At the PBE0-D3(BJ)/SMD//B3LYP-D4 level, the aqueous-phase reaction of HF2⁻ and NH4⁺ with the silicon cluster model SiHF2-SiH3 that breaks the Si–Si bond (microsolvated by 3 additional H2O, c(preassociated etchant) = 1 mol/L, associative path) (remark: this method missed its lab check) shows a Gibbs energy of the third intermediate relative to the separated reactants (with the bond broken and a new group on the center, 25 °C) of 40.5 kJ/mol and a Gibbs energy of the product complex relative to the separated reactants (25 °C) of -115.5 kJ/mol.
According to ωB97M-V/SMD//B3LYP-D4, the aqueous cleavage of the Sn-O bond of Sn(CH3)(OH)2-OSn(OH)2CH3 (a cluster model of a tin-oxo resist) by HF2⁻ with NH4⁺ (3 further explicit waters, etchant at 1 mol/L, its parts already together, a path on which the metal first binds the new group) (remark: this method missed its lab check; includes the metal's uptake of water; the metal may hold too few waters; forms with a further bridge, which can be much lower, were left out) has a Gibbs energy of the third intermediate relative to the separated reactants (with the bond whole and a new group other than water on the metal, 25 °C) of -73.3 kJ/mol, a Gibbs energy of the fourth transition state relative to the separated reactants (Sn-O breaks, 25 °C) of -41.6 kJ/mol and a Gibbs energy of the product complex relative to the separated reactants (25 °C) of -55.2 kJ/mol.
At the ωB97M-V/C-PCM//B3LYP-D4 level, Si–N bond cleavage in Si(CH3)2(NH2)-NHSiH3 (a cluster model of SiCN) by H2F3⁻ in aqueous solution (3 additional explicit H₂O, etchant at 1 mol L⁻¹, associative reaction path) (remark: this method missed its lab check) shows a Gibbs energy of the third intermediate relative to the separated reactants (adduct, 25 °C) of 2.6 kJ/mol and a Gibbs energy of the product complex relative to the separated reactants (25 °C) of -37.7 kJ/mol.
According to r2SCAN-D4/SMD//B3LYP-D4, the Si-N cleavage reaction in the SiN_x wet etch by aqueous HF (model cluster Si(NH2)2(OH)-NHSiH3) (6 additional explicit H₂O, etchant at 1 mol L⁻¹, associative reaction path) (remark: this method missed its lab check) has a Gibbs energy of the third intermediate relative to the separated reactants (adduct, 25 °C) of -56.9 kJ/mol, a Gibbs energy of the fourth transition state relative to the separated reactants (Si-F forms, 25 °C) of -18.6 kJ/mol, a Gibbs energy of the fourth intermediate relative to the separated reactants (adduct, 25 °C) of -64.7 kJ/mol, a Gibbs energy of the fifth transition state relative to the separated reactants (H transfer, 25 °C) of -43.0 kJ/mol, a Gibbs energy of the fifth intermediate relative to the separated reactants (adduct, 25 °C) of -42.7 kJ/mol and a Gibbs energy of the sixth intermediate relative to the separated reactants (adduct, 25 °C) of -41.1 kJ/mol.
At the r2SCAN-D4/SMD//B3LYP-D4 level, aqueous Y-O scission with H3PO4 as the etching species (YCl2(H2O)-OY(OH)2(H2O) cluster for Y2O3) (explicit solvation by 3 further H2O, 1 mol dm⁻³ etchant, mechanism in which the metal first coordinates the new ligand) (remark: this method missed its lab check; includes the metal's uptake of water; the metal may hold too few waters; forms with a further bridge, which can be much lower, were left out) shows a Gibbs energy of the third intermediate relative to the separated reactants (with the bond whole and a new group other than water on the metal, 25 °C) of -147.6 kJ/mol and a Gibbs energy of the fourth transition state relative to the separated reactants (Y-O breaks, 25 °C) of -140.2 kJ/mol.
According to PBE0-D3(BJ)/SMD//B3LYP-D4, the cleavage of the Si-N bond in Si(NHSiH3)F2-NHSiH3 (Si3N4 cluster model) by aqueous F⁻ in the presence of NH4⁺ (microsolvated by 3 additional H2O, c(preassociated etchant) = 1 mol/L, associative path) (remark: this method missed its lab check) has a Gibbs energy of the third intermediate relative to the separated reactants (adduct, 25 °C) of 31.7 kJ/mol, a Gibbs energy of the fourth transition state relative to the separated reactants (Si-N breaks, 25 °C) of 44.8 kJ/mol and a Gibbs energy of the product complex relative to the separated reactants (25 °C) of -30.0 kJ/mol.
At the ωB97M-V/C-PCM//B3LYP-D4 level, OH⁻-mediated Si–N bond breaking in the SiF3-NHSiH3 cluster model of silicon nitride in water (6 additional explicit H₂O, etchant at 1 mol L⁻¹, associative reaction path) (remark: this method missed its lab check) shows a Gibbs energy of the third intermediate relative to the separated reactants (adduct, 25 °C) of -75.6 kJ/mol, a Gibbs energy of the fourth transition state relative to the separated reactants (Si-N breaks, 25 °C) of -65.9 kJ/mol and a Gibbs energy of the product complex relative to the separated reactants (25 °C) of -98.3 kJ/mol.
At the LC-ωPBE-D3(BJ)/SMD//B3LYP-D4 level, the reaction of Si(NH2)3-N(SiH3)2 (cluster model of silicon nitride) with H2O2 in water that cleaves the Si-N bond of the cluster while leaving the O-O bond of H2O2 intact (3 additional explicit H₂O, etchant at 1 mol L⁻¹, associative reaction path) (remark: this method missed its lab check) shows a Gibbs energy of the third intermediate relative to the separated reactants (adduct, 25 °C) of -20.9 kJ/mol and a Gibbs energy of the product complex relative to the separated reactants (25 °C) of -20.0 kJ/mol.
At the LC-ωPBE-D3(BJ)/SMD//B3LYP-D4 level, the acetic acid attack in water that cleaves the Si–O bond of a SiF3-OSiH3 cluster used to model SiO2 (3 additional explicit H₂O, etchant at 1 mol L⁻¹, associative reaction path) (remark: this method missed its lab check) shows a Gibbs energy of the third intermediate relative to the separated reactants (adduct, 25 °C) of 30.7 kJ/mol, a Gibbs energy of the fourth transition state relative to the separated reactants (Si-O breaks, 25 °C) of 53.9 kJ/mol and a Gibbs energy of the product complex relative to the separated reactants (25 °C) of 31.3 kJ/mol.
According to LC-ωPBE-D3(BJ)/SMD//B3LYP-D4, Si(OH)F2–OSiH3 + H2O (aqueous Si–O cleavage, SiO2 cluster model) (associative pathway in pure water, 4 extra explicit H2O) (remark: this method missed its lab check) has a Gibbs energy of the third intermediate relative to the separated reactants (adduct, 25 °C) of 40.6 kJ/mol and a Gibbs energy of the product complex relative to the separated reactants (25 °C) of 20.6 kJ/mol.
According to PBE0-D3(BJ)/SMD//B3LYP-D4, the aqueous cleavage of the Si-O bond of SiF3-OSiH3 (a cluster model of SiO2) by NH2OH (by its O) (3 further explicit waters, etchant at 1 mol/L, associative path) (remark: this method missed its lab check) has a Gibbs energy of the third intermediate relative to the separated reactants (adduct, 25 °C) of -5.8 kJ/mol, a Gibbs energy of the fourth intermediate relative to the separated reactants (adduct, 25 °C) of 21.8 kJ/mol, a Gibbs energy of the fifth intermediate relative to the separated reactants (adduct, 25 °C) of 15.8 kJ/mol, a Gibbs energy of the sixth transition state relative to the separated reactants (Si-O breaks, 25 °C) of 22.2 kJ/mol and a Gibbs energy of the product complex relative to the separated reactants (25 °C) of -6.9 kJ/mol.
According to LC-ωPBE-D3(BJ)/SMD//B3LYP-D4, neutral hydrolysis in water of the Ge–O bond in the Ge silicate cluster model GeF3–OSi(OH)3 (associative pathway in pure water, 3 extra explicit H2O) (remark: this method missed its lab check) has a Gibbs energy of the third intermediate relative to the separated reactants (adduct, 25 °C) of -33.7 kJ/mol, a Gibbs energy of the fourth intermediate relative to the separated reactants (adduct, 25 °C) of -14.7 kJ/mol, a Gibbs energy of the fifth transition state relative to the separated reactants (Ge-O breaks and H transfer, 25 °C) of -4.6 kJ/mol and a Gibbs energy of the product complex relative to the separated reactants (25 °C) of -34.1 kJ/mol.
According to ωB97M-V/C-PCM//B3LYP-D4, Si–N bond cleavage in water of the SiON model cluster Si(OSiH3)(NH2)2–NHSiH3 by HF with added HCl (microsolvated by 3 additional H2O, c(preassociated etchant) = 1 mol/L, associative path) (remark: this method missed its lab check) has a Gibbs energy of the third intermediate relative to the separated reactants (adduct, 25 °C) of -138.1 kJ/mol, a Gibbs energy of the fourth transition state relative to the separated reactants (Si-N breaks, 25 °C) of -112.4 kJ/mol and a Gibbs energy of the product complex relative to the separated reactants (25 °C) of -126.7 kJ/mol.
According to PBE0-D3(BJ)/SMD//B3LYP-D4, the aqueous Si(NH2)(OH)2-OSiH3 + H3PO4 + H3O⁺ reaction (Si–O cleavage, silicon oxynitride cluster model) (microsolvated by 3 additional H2O, c(preassociated etchant) = 1 mol/L, associative path) (remark: this method missed its lab check) has a Gibbs energy of the third intermediate relative to the separated reactants (adduct, 25 °C) of -3.2 kJ/mol, a Gibbs energy of the fourth transition state relative to the separated reactants (Si-O breaks and H transfer, 25 °C) of 24.0 kJ/mol, a Gibbs energy of the fourth intermediate relative to the separated reactants (adduct, 25 °C) of -34.0 kJ/mol, a Gibbs energy of the fifth transition state relative to the separated reactants (H transfer, 25 °C) of -3.3 kJ/mol, a Gibbs energy of the fifth intermediate relative to the separated reactants (adduct, 25 °C) of 4.6 kJ/mol and a Gibbs energy of the sixth transition state relative to the separated reactants (Si-O breaks, 25 °C) of 9.3 kJ/mol.
According to PBE0-D3(BJ)/SMD//B3LYP-D4, the reaction of H2O2 with SiF3–OSiH3 (model compound for SiO2) in water that cleaves the Si–O linkage but not the reagent's O–O bond (3 additional explicit H₂O, etchant at 1 mol L⁻¹, associative reaction path) (remark: this method missed its lab check) has a Gibbs energy of the third intermediate relative to the separated reactants (adduct, 25 °C) of 53.1 kJ/mol, a Gibbs energy of the fourth transition state relative to the separated reactants (Si-O breaks, 25 °C) of 64.2 kJ/mol and a Gibbs energy of the product complex relative to the separated reactants (25 °C) of 40.6 kJ/mol.
At the ωB97M-V/C-PCM//B3LYP-D4 level, Si–N bond cleavage in water of the SiON model cluster Si(OSiH3)2(NH2)–NHSiH3 by HF with added H3PO4 (microsolvated by 3 additional H2O, c(preassociated etchant) = 1 mol/L, associative path) (remark: this method missed its lab check) shows a Gibbs energy of the third intermediate relative to the separated reactants (adduct, 25 °C) of -64.3 kJ/mol, a Gibbs energy of the fourth transition state relative to the separated reactants (Si-O breaks, 25 °C) of -10.2 kJ/mol, a Gibbs energy of the fourth intermediate relative to the separated reactants (adduct, 25 °C) of -20.7 kJ/mol, a Gibbs energy of the fifth transition state relative to the separated reactants (Si-O forms, 25 °C) of 10.6 kJ/mol, a Gibbs energy of the fifth intermediate relative to the separated reactants (adduct, 25 °C) of -33.0 kJ/mol and a Gibbs energy of the sixth intermediate relative to the separated reactants (adduct, 25 °C) of -51.9 kJ/mol.